compound & system & theory & remark & average Ti polar off-centering along a [Å] & average b-axis polar displacement of titanium atoms [Å] & polar displacement parallel to c averaged over titanium sites [Å] \\
\hline
perovskite SrTiO$_{3}$ with 1 V_Sr + 1 V_O per 4 f.u. & minimum-energy configuration among those sampled, fully optimized, P1 symmetry, a ≤ b ≤ c in pseudocubic notation & PBEsol & not checked against measurements; functionals disagree on whether it's polar; omits the quantum motion that keeps real SrTiO3 non-polar; includes local shifts around the defects & 0.064 & 0.156 & 0.038 \\